Simulation summary

With B3LYP-D4/C-PCM with no outer waters, we obtain for aqueous-phase [As(H2PO4)2(OH)4]− (octahedral, singlet, ligand bound by 2 phosphoryl O, protonated at phosphoryl O ×4; ligand, in any protonation state: phosphate) a minimum bond length between As and the ligand's phosphoryl O of 1.870 Å, a longest As–O bond to the ligand's phosphoryl groups of 1.943 Å, a d_min(As–OH) of 1.805 Å and a longest As–OH bond length of 1.854 Å.